Zr2TiSnS8 in P2/m, No. 10, substitutional Te impurity at the S site (TeS) (site 2 of 4), 1 in 16; rev-vdW-DF2 (remark: doubtful: it includes the strain energy of another functional's geometry); substitution energy 1.32 eV